formula  symmetry  case  method  computed band gap [eV]
AlInTe$_{3}$  P2$_{1}$/m  +1.2% shear strain between [010] and [001]  LAK  0.85
Al$_{2}$BrClS$_{2}$  Cm  -  r2SCAN+D3(BJ)  3.83